| compound | symmetry | system | theory | remark | isotropic hyperfine constant a(²⁹Si) [MHz] | ²⁹Si anisotropic HFCC A_aniso (A∥ = A_iso + 2A_aniso) [MHz] |
|---|---|---|---|---|---|---|
| 4H-silicon carbide | P6_3mc, #186 | (Ga_Si + C_i) complex, 4H polytype, charge 0, spin 1/2, on the quasi-cubic site of Si, about Cs symmetry, nucleus: Si with 4 C at 1.79 to 1.86 Å, 1.79 Å from the atom with the most spin, mean of 2 alike | DD-PBE0 on HSE06 geometries | the isotropic part lacks core polarization | -83.7 | -11.1 |